DFT results

B2 CoFe [Pm-3m]; EAM (force field); G_H 68.39 GPa; polycrystalline Young's modulus (Hill) 183.0 GPa; second-order elastic constant C11 221.9 GPa; second-order elastic constant C12 171.0 GPa; second-order elastic constant C44 129.1 GPa
cuprite (copper(I) oxide), +1.5% uniaxial strain along [111]; PBE+U; energy difference ΔE with respect to the unstrained lattice 0.105 meV per atom; σ (uniaxial, tension positive) 0.144 GPa
ZnAl2P2I2 [C2], C2 order with 50% unlike pairs; PET-MAD-S 1.6 (machine-learned potential); average volume per atom 27.3 Å³/atom
orthorhombic AgFeKO2 [Cccm, #66]; PBE+U; average volume per atom 17.1 Å³/atom